Calculated properties

| Compound | Space group | System | Method | Result |
|---|---|---|---|---|
| AcAu2 | P6/mmm | - | linear response in PBEsol | λ 0.44 |
| BeB2C2 | Pmmn | - | r2SCAN | magnetization M 0.00 μB per atom |
| HAsO2 | Pc | - | the Bethe-Salpeter equation (on r²SCAN's bands) | Bethe-Salpeter binding energy Eb of the first singlet exciton 1.443 eV; E(first bright exciton) − E(S1) 0.000 meV; splitting between the lowest singlet and the first non-dark singlet 0.000 meV; total oscillator strength of the lowest bright exciton 4.69 per nm³; oscillator strength f of the lowest-energy bright exciton, maximized over light polarization 14.1 per nm³; singlet–triplet energy gap ΔEST 927.3 meV |
| MgAgAs-type PtTiGe | - | - | r2SCAN | density 9.97 g/cm3; E_compound − E_competing phases -232 meV atom⁻¹; cohesive energy per atom 5.72 eV per atom |
| stannous tungstate (SnWO₄) | C2/c, #15 | - | HSE06 | magnetization M 0.00 μB per atom |
| Zn2TiSnO6 | R3 | wavelength: 800 | at 800 nm, r²SCAN carried to HSE06's gap by Miller's rule | maximum phase-matched d_eff at 800 nm 0.00 pm/V; squared phase-matched non-linear coefficient over refractive index cubed at 800 nm 0.00 pm²/V²; d_powder at 800 nm 3.60 pm/V; maximum second-order NLO coefficient d with the second harmonic co-polarized with the 800 nm pump 6.30 pm/V |
| indium oxychloride (InOCl) | Pmmn, #59 | - | r²SCAN+rVV10 | mean atomic volume 19.4 Å3/atom |
| SrSn2 | P63/mmc | - | r2SCAN | density 5.32 g/cm3; E_compound − E_competing phases 90 meV atom⁻¹; cohesive energy per atom 3.29 eV per atom; Fermi-level density of states 0.26 per eV per atom |